## beta-Si3N4, vacancy–C defect pair (V_N–C_N), charge +1, spin 1/2, on the N site with 3 Si at a mean 1.74 Å and the N site with 3 Si at a mean 1.74 Å, about C1 symmetry, nucleus: N with 3 Si at 1.73 to 1.75 Å, 3.09 Å from the atom with the most spin
DD-PBE0 on HSE06 geometries results
remark: this charge is never the stable one
a_iso(¹⁴N): 3.00 MHz
b(¹⁴N) in A∥ = a + 2b: 1.43 MHz
¹⁴N nuclear quadrupole coupling constant: -2.15 MHz
net unpaired spin inside the atomic Voronoi polyhedron: 0.026 electrons